First-principles data

## Ag2Co3 (No. 139)
PET-OMat-S (machine-learned potential) results
V/N: 13.7 Å³/atom

## RbAu2PSe4 (I222), +2.25% biaxial strain in the (001) plane, other dimensions held
rev-vdW-DF2 results
calculated min. direct gap: 1.495 eV

## FeIr4 (No. 12), (001) in-plane biaxial strain of -1%
hybrid DFT (HSE06) results
total magnetic moment per atom: 0.00 μ_B/atom

## Fe2Co7Pt3 (No. 8), -3% (001) biaxial strain, out-of-plane dimension fixed
hybrid DFT (HSE06) results
remark: doubtful: the cells may be in different spin or electronic states, so their differences needn't come from the stated change
electronic DOS in a window of about ±0.4 eV centered on the Fermi energy: 0.356 states/eV per atom
degree of spin polarisation around EF: -41.91 %
largest atomic spin magnetic moment: 3.314 μ_B